Computed values

formula; space group; case; functional; result
Sr2TiRuO6; P4/mbm; -; MACE-MPA-0 (machine-learned potential); ΔEf -2.6 eV per atom
MgZn2O3; P3m1; P3m1 order with 17% unlike pairs; rigid-ion Morse (force field); energy relative to the ordered P63mc structure 0.165 meV atom⁻¹
TlScSe2; R-3m; -; PBEsol0; calculated smallest valence-to-conduction band gap at the same k-point 2.631 eV
ZrCoH3; Cmcm; spins ferromagnetic; DFT (PBE); calculated band gap Eg 0.0 eV